According to r²SCAN+rVV10, C₁₈S₂F₁₀ (P1̄) has a calculated band gap of 2.29 eV.

According to DFT (r2SCAN), Rh₆ZnIn₅ (Cmmm) has a calculated band gap of 0.00 eV.

According to GW (G0W0@r²SCAN), Sr3CaTi4O12 (C2) has a calculated band gap of 3.90 eV.

According to r²SCAN+rVV10, CH₄N₈O₄ (Pc) has a calculated band gap of 3.08 eV.

At the hybrid DFT (HSE06) level, Sr4Pd4O11 (P1) shows a calculated band gap of 0.54 eV.

According to hybrid DFT (HSE06), C₄H₁₂N₁₀O₈ (P1̄) has a calculated band gap of 2.56 eV.

At the hybrid DFT (HSE06) level, KNaAgPS4 (I-4) shows a calculated band gap of 3.21 eV.

At the DFT (r2SCAN) level, MgAg₆Ga₅ (C2/m) shows a calculated band gap of 0.00 eV.